Calculated properties

MACE-MPA-0 (machine-learned potential) predicts that the (101) surface plane of Rh-Cu compound Rh2Cu in I4/mcm, tetragonal (9.1 Å slab) has a surface energy per unit area of 1.51 J m-2.
PBE predicts that the rocksalt strontium oxide (001) surface (7.7 Å slab) (remark: doubtful: it includes the strain energy of another functional's geometry) has a surface energy per unit area of 0.48 J m-2.